First-principles data

At the r²SCAN level, V4Mn3Al in Im-3m shows a maximum local moment m_max of 2.86 Bohr magnetons, a saturation magnetisation μ_0M_s of 0.09 T and an absolute spin polarisation at the Fermi level of 49 %.
According to HSE06+D3, As2Se3 in C2 has a computed smallest direct gap of 1.34 eV, a computed SOC-corrected band gap of 0.91 eV, a D_calc of 5.30 g/cc and a decomposition energy (negative if stable) of 16 meV/atom. Measurements on As2Se3 (amorphous) find an optical gap of 1.8 eV (bulk glass). Measurements on As2Se3 (amorphous, glass) find a density of 4.69 g/cm³. Measurements on As2Se3 (phase not stated) find a smallest direct gap of 2.2 eV (single crystal, optical absorption and photoconduction).
According to r²SCAN, Cu3YS3 in R-3 has a shear elastic modulus of 38 GPa and a Young's modulus E of 100 GPa.
According to r²SCAN+rVV10, NiAs-type BaO has a cell volume per atom of 20.8 Å³/atom.
According to r²SCAN+rVV10, D022 Pd3Nb has a K_0 of 226 GPa.
At the GGA-PBEsol level, Zn3Re4Si5O6N10 in Pm shows a K_0 of 266 GPa.
According to r²SCAN, Co3ZrHfScSi3 in Pna21 has a K_0 of 155 GPa.
At the r²SCAN+U level, Mn2NiMgO6 in R-3 shows a shear elastic modulus of 106 GPa and a Young's modulus E of 268 GPa.
At the r²SCAN+U level, GeMoO4 in P21212 shows a total magnetic moment per atom of 0.00 μB/atom.
At the the study of adsorption in HSE06+D4 (starting from r²SCAN's structures) level, the Ga10Ru12Ta3Ge(001) surface in Amm2 (remark: on one of two sides that nearly tie) shows a HSE06-D4 adsorption energy of CO of -0.42 eV and a ΔΔE_ads(H − CO) with the D4-corrected HSE06 hybrid functional of -0.20 eV.
According to a learned potential, on slabs that it relaxed and DFT didn't, Hf6BiN2 in P-31m has an area-weighted surface energy of the Wulff shape (MLIP-relaxed slabs, no DFT relaxation) of 1.21 J m-2, a Wulff area fraction of the main facet family from slabs relaxed with a machine-learning potential but not with DFT of 49 %, a flatness of the Wulff construction from slabs optimized with a machine-learned interatomic potential and not with DFT of 2.26, an equilibrium crystal shape (ECS) elongation from MLFF-relaxed slabs without DFT relaxation of 1 and a Wulff particle sphericity Ψ (surface slabs relaxed by a machine-learning force field, not DFT) of 0.84.
At the r²SCAN level, the AgCaSrIO6(010) surface in P21 shows a surface energy per unit area of 0.86 J m-2.